DFT results

Crystal  Space group  System  Theory  Result
In4Se3S  -  sheet, +1.6% biaxial strain in its plane  r²SCAN  strain energy 4.028 meV per atom; mean in-plane 2D stress (positive = tensile) 1.158 N/m; mh* (harmonic average over directions) 4.363 m₀
S4 Ta1 W1  -  two-dimensional (2D) nanosheet, +2.25% in-plane uniaxial strain perpendicular to the shortest lattice vector, other dimensions fixed  PET-OMAD-S (machine-learned potential)  strain energy 5.255 meV per atom; σ2D (uniaxial, tensile positive) 2.460 N/m
ordered Sn₀.₅Si₀.₅O₂  Pmn2₁  -0.75% biaxial strain parallel to (100)  PET-MAD-S 1.6 (machine-learned potential)  strain energy 1.481 meV per atom; average in-plane stress (σxx + σyy)/2 (tensile > 0) -3.306 GPa
Bi1 Na6 O8 Sb1  P2  -3% biaxial strain parallel to (100)  GGA-PBEsol  strain energy 11.03 meV per atom; average in-plane stress (σxx + σyy)/2 (tensile > 0) -4.627 GPa
ordered Mg₀.₅Zn₀.₅O  R3m  +1.2% biaxial strain parallel to (0001)  LDA  strain energy 2.748 meV per atom; average in-plane stress (σxx + σyy)/2 (tensile > 0) 3.139 GPa
Ga3 In1 S1 Se3  P3m1  +1.5% [112̄0]/[0001] shear strain  PET-OMat-S+D3(BJ) (machine-learned potential)  strain energy 0.163 meV per atom; shear stress 0.144 GPa
Ga3Al2InN3P3  P31m  +1.5% biaxial strain in the (11-20) plane  MS2  strain energy 5.072 meV per atom; average in-plane stress (σxx + σyy)/2 (tensile > 0) 3.500 GPa
HfTi2Nb2N5  R3m  +2% uniaxial strain along [0001], other dimensions held  MACE-MPA-0 (machine-learned potential)  strain energy 4.800 meV per atom; σ_uniaxial (tensile > 0) 7.197 GPa
F3 Nb1 Rb1  Pm3̄m  +2.4% axial strain along [110] at fixed cross-section  CHGNet 0.3.0 (machine-learned potential)  strain energy 2.892 meV per atom; σ_uniaxial (tensile > 0) 2.312 GPa
HfZrO4  Pmmn  +2.4% biaxial strain in the (001) plane  GGA-PBE  strain energy 20.89 meV per atom; average in-plane stress (σxx + σyy)/2 (tensile > 0) 12.16 GPa
Zn2HfSnO6  R3  -1.6% biaxial strain in the (10-10) plane  GGA-PBE  strain energy 4.817 meV per atom; average in-plane stress (σxx + σyy)/2 (tensile > 0) -4.160 GPa
ZrTaC2  P4/mmm  -1.6% biaxial strain in the (001) plane  PET-MAD-S 1.6 (machine-learned potential)  strain energy 12.26 meV per atom; average in-plane stress (σxx + σyy)/2 (tensile > 0) -10.61 GPa